Computed values

Crystal  System  Theory  Remark  Result
NiAl(001)/PbZr₀.₅Ti₀.₅O₃(001)/NiAl(001) capacitor (P4mm film, Ni-terminated electrodes) under short-circuit boundary conditions  16 cation planes thick, ending in (Zr,Ti)O2 below and PbO above, ordered alloy, CsCl-type NiAl strained to fit the film, abrupt single-domain model, polarized away from the top interface, planes counted from the interface that the polarization points away from  r2SCAN+rVV10  not checked against measurements  N(EF) in cation plane 13 0.00076 per eV per cation; N(EF) in cation plane 14 0.025 per eV per cation; N(EF) in cation plane 15 0.017 per eV per cation; N(EF) in cation plane 16 0.32 per eV per cation
tetragonal (P4mm) PbZr₀.₅Ti₀.₅O₃(001) sandwiched between short-circuited Rh(001) electrodes  17 cation planes thick, ending in PbO, ordered alloy, fcc Rh strained to fit the film, single domain, planes counted from the interface that the polarization points away from  r2SCAN+rVV10  not checked against measurements; the electrode is strained by up to 6.0%; an interface reacted  N(EF) in cation plane 13 5.6e-05 per eV per cation; N(EF) in cation plane 14 0.00069 per eV per cation; N(EF) in cation plane 15 0.0031 per eV per cation; N(EF) in cation plane 16 0.028 per eV per cation; N(EF) in cation plane 17 0.17 per eV per cation